{"compound": "Ag2GeHgS3Te(0 1 0) surface", "space_group": "Cm, no. 8", "system": "4.0 Å film", "method": "HISS", "calculated smallest direct gap [eV]": 2.944}
{"compound": "Ge2TaZr2", "space_group": "P4/mbm, no. 127", "system": "neutral Ge_{Zr} defect, 40-atom cell", "method": "r2SCAN", "N(E) within ~0.4 eV of EF [states/eV per atom]": 0.442}
{"compound": "ordered Ta0.5Nb0.5W", "space_group": "P4mm, no. 99", "method": "PBEsol", "N(E) within ~0.4 eV of EF [states/eV per atom]": 0.666, "NbW–TaW mixing energy (P4/nmm endmembers as reference) [meV atom⁻¹]": -0.962}
{"compound": "Bi2OSr4(1 0 0) surface", "space_group": "I4mm, no. 107", "system": "5.0 Å film", "method": "r2SCAN", "E_vac − E_CBM [eV]": 1.73}